B3LYP-D4/C-PCM with no outer waters run on [Fe(C₂O₄)₃]³⁻ trianion in the aqueous phase, distorted octahedral, sextet, ligand bound by 6 carboxyl O; ligand, in any protonation state: oxalate finished: iron–carboxyl oxygen bond length = 2.035 angstrom
B3LYP-D4/C-PCM with no outer waters run on aqueous [Fe(C₂F₃O₂)(H₂O)₅]²⁺ ion, octahedral, sextet, ligand bound by 1 carboxyl O; ligand, in any protonation state: trifluoroacetate finished: iron–carboxyl oxygen bond length = 1.953 angstrom, min. Fe–water bond length = 2.037 angstrom, longest Fe–OH2 bond length = 2.067 angstrom